DFT results

alpha-Hg2MoO4 (C2/c), 2D form, 1 ML / LDA / ionization potential: 6.84 eV